{"formula": "hydroxylated monoclinic HfO2(-111), with 2.3 terminal OH and 2.3 bridging OH per nm²", "case": "O atom (in C9H21O3Ti; bonded to C and Ti, and to Hf of the surface; one of 2 alike) of the adsorbed product of the step O-H* + Ti(OiPr)4 → O-Ti(OiPr)3* + iPrOH, coverage 0.76 per nm²", "xc": "r2SCAN ΔSCF on r2SCAN+rVV10 geometries", "remark": "its lab check passed, but had no case like this; the product may have lower forms", "oxygen 1s ionisation energy referred to the adsorbate-free surface's vacuum level after calibration against a single measured line [eV]": 536.46, "ΔBE(O 1s) vs. the substrate peak [eV]": 1.25, "initial-state O 1s chemical shift referenced to the substrate signal [eV]": 0.83, "O 1s XPS shift due to final-state effects, measured from the substrate's own peak [eV]": 0.42}
{"formula": "hydroxylated α-Al2O3(0001) termination with 15.3 μ-OH/nm²", "case": "surface O atom (bonded to 2 Al, and to Ir of the adsorbate; accepting an H bond from O; 0.1 Å below the adsorbate-free surface's top heavy atom) beside the adsorbed product of the step O-H* + Ir(acac)3 → O-Ir(acac)2* + Hacac, coverage 0.73 per nm²", "xc": "HSE06 ΔSCF on r2SCAN+rVV10 geometries", "remark": "its lab check passed, but had no case like this; the product may have lower forms", "oxygen 1s ionisation energy referred to the adsorbate-free surface's vacuum level after calibration against a single measured line [eV]": 533.39, "ΔBE(O 1s) vs. the substrate peak [eV]": -0.77}
{"formula": "α-cristobalite SiO2(101) with 4.9 single silanols per nm²", "case": "surface O atom (bonded to H and Si, and to Nb of the adsorbate; donating an H bond to O; level with the adsorbate-free surface's top heavy atom) beside intact adsorbed NbF5, coverage 0.61 per nm²", "xc": "HSE06 ΔSCF on r2SCAN+rVV10 geometries", "remark": "its lab check passed, but had no case like this", "oxygen 1s ionisation energy referred to the adsorbate-free surface's vacuum level after calibration against a single measured line [eV]": 539.69, "ΔBE(O 1s) vs. the substrate peak [eV]": 1.74}
{"formula": "gaseous pivalic acid (tBuCOOH)", "case": "O atom (bonded to C), isolated molecule", "xc": "PBEsol ΔSCF on r2SCAN+rVV10 geometries", "O 1s photoelectron peak position on a vacuum-referenced binding-energy scale calibrated with one experimental line [eV]": 537.91, "O 1s XPS peak shift in binding energy, referenced to O with 2 bonded H neighbours in H2O vapour [eV]": -1.99}
{"formula": "InGaZnO4 (amorphous, bare surface)", "case": "surface O atom (bonded to Ga, and to Al of the adsorbate; 0.4 Å below the adsorbate-free surface's top heavy atom) beside the adsorbed product of the step AlMe2* → AlMe* + Me* (earlier: AlMe3 monomer dissociates at its bond to Me), coverage 0.86 per nm²", "xc": "HSE06 ΔSCF on r2SCAN+rVV10 geometries", "remark": "its lab check passed, but had no case like this; one small patch, and a learned potential made the glass; the product may have lower forms", "oxygen 1s ionisation energy referred to the adsorbate-free surface's vacuum level after calibration against a single measured line [eV]": 536.03, "ΔBE(O 1s) vs. the substrate peak [eV]": -0.01}
{"formula": "bare NiAl(110) surface", "case": "O atom (bonded to C and Ti, and to Al of the surface; one of 3 alike) of intact adsorbed Ti(OMe)4, coverage 1.08 per nm²", "xc": "RPBE ΔSCF on r2SCAN+rVV10 geometries", "remark": "its lab check passed, but had no case like this", "EB(O 1s) (EF = 0, calibrated to one experimental line) [eV]": 531.77}
{"formula": "C-type (bixbyite) In2O3(111) without adsorbates", "case": "surface O atom (bonded to 3 In, and to Si of the adsorbate; 0.1 Å above the adsorbate-free surface's top heavy atom) beside the adsorbed product of the step SiMe3(NMe2) → SiMe3* + NMe2*, coverage 0.56 per nm²", "xc": "r2SCAN ΔSCF on r2SCAN+rVV10 geometries", "remark": "its lab check passed, but had no case like this; the product may have lower forms", "oxygen 1s ionisation energy referred to the adsorbate-free surface's vacuum level after calibration against a single measured line [eV]": 536.13, "ΔBE(O 1s) vs. the substrate peak [eV]": 1.19, "initial-state O 1s chemical shift referenced to the substrate signal [eV]": 0.61, "O 1s XPS shift due to final-state effects, measured from the substrate's own peak [eV]": 0.58}
{"formula": "bare cubic TaN(100), distorted", "case": "O atom (bonded to 2 H, and to Ta of the surface) of intact adsorbed H2O, coverage 0.65 per nm²", "xc": "PBEsol ΔSCF on r2SCAN+rVV10 geometries", "remark": "its lab check passed, but had no case like this; the thin slab distorts; the surface is metastable, as it has a lower form; the slab is probably too thin, so it may be 0.4 eV off; at best metastable, as a reacted form is lower", "EB(O 1s) (EF = 0, calibrated to one experimental line) [eV]": 534.44}
{"formula": "bare NiSi(010), in the setting Pnma, whose b is the shortest axis", "case": "O atom (in OH; bonded to H, and to Si of the surface; donating an H bond to O) of reacted H2O2 (split into 2 × OH (on Si)), coverage 0.89 per nm²", "xc": "PBEsol ΔSCF on r2SCAN+rVV10 geometries", "remark": "its lab check passed, but had no case like this; the thin slab distorts; the surface is metastable, as it has a lower form; other products may be lower", "EB(O 1s) (EF = 0, calibrated to one experimental line) [eV]": 531.21}
{"formula": "β-Si3N4(0001) slab terminated by 6.0 NH2 and 6.0 NH per square nanometer of surface", "case": "O atom (in O2; bonded to O) of reacted O3 (split into O2 (on Si) and H2NO (with NH2 from the slab, with no bond to the surface)), coverage 0.67 per nm²", "xc": "HSE06 ΔSCF on r2SCAN+rVV10 geometries", "remark": "its lab check passed, but had no case like this; other products may be lower; less sure, as electrons probably drifted into a level that the hole pulls down", "oxygen 1s ionisation energy referred to the adsorbate-free surface's vacuum level after calibration against a single measured line [eV]": 535.79}
{"formula": "silicon (100) surface (2×1) whose dimers each carry one hydrogen atom and one OH group, with all the groups on the same side of the row", "case": "O atom (in a molecule with no bond to the surface; bonded to C; accepting an H bond from O) of intact adsorbed HCOOH, coverage 0.85 per nm²", "xc": "r2SCAN ΔSCF on r2SCAN+rVV10 geometries", "remark": "at best metastable, as a reacted form is lower; less sure, as electrons probably drifted into a level that the hole pulls down", "oxygen 1s ionisation energy referred to the adsorbate-free surface's vacuum level after calibration against a single measured line [eV]": 536.93}
{"formula": "OH-terminated anatase TiO2(001) (4.7 terminal OH nm⁻²)", "case": "surface O atom (bonded to Ti, and to Ti of the adsorbate; 0.2 Å below the adsorbate-free surface's top heavy atom) beside the adsorbed product of the step O-H* + Ti(OiPr)4 → O-Ti(OiPr)3* + iPrOH, coverage 0.78 per nm²", "xc": "HSE06 ΔSCF on r2SCAN+rVV10 geometries", "remark": "its lab check passed, but had no case like this; the real surface's full reconstruction is left out; the product may have lower forms", "oxygen 1s ionisation energy referred to the adsorbate-free surface's vacuum level after calibration against a single measured line [eV]": 535.29, "ΔBE(O 1s) vs. the substrate peak [eV]": -0.46}